Calculated properties

According to RPBE//rev-vdW-DF2, the reaction Pt(CH3)(cod)* → Pt(CH3)* + cod* on Si-terminated PtSi(011) (axes b < a < c) (cod: 1,5-cyclooctadiene) (remark: this method puts whole depositions too far uphill) has a reaction energy with each species adsorbed separately of -1.05 eV.